Computed values

Crystal	Space group	Theory	Bulk elastic modulus [GPa]
Pr3SbSe3	I4132	r2SCAN+rVV10	46